First-principles data

1. Hf3Ti2C2N3 (space group R3m): PBEsol formation energy -1.5 eV per atom